First-principles data

According to r2SCAN+rVV10, orthorhombic Tl2RuBrCl5 (Fmm2) has an energy above hull of 2 meV/atom, a cohesive energy of 3.16 eV/atom, a density of 5.48 g/cm³ and a formation energy with spin-orbit coupling of -0.960 eV/atom.

At the r2SCAN+rVV10 level, orthorhombic CeEuAgTe3 (Cmcm) shows an electron effective mass of 1.10 electron masses.

According to r²SCAN, cubic TiNbMoCo (F-43m) has an electrons per atom (filled shells, Ti 3d) of 2.8, a band centre from the Fermi level (filled shells, Ti 3d) of -1.95 eV, an electrons per atom (filled shells, Nb 4d) of 4.3, a band centre from the Fermi level (filled shells, Nb 4d) of -2.53 eV, an electrons per atom (filled shells, Mo 4d) of 5.5 and a band centre from the Fermi level (filled shells, Mo 4d) of -2.07 eV.

According to r²SCAN, Sr5Al2Bi (I4/mcm) has a quadrupole coupling size (Bi) of 51.2 MHz and a highest NQR line (Bi) of 8.53 MHz.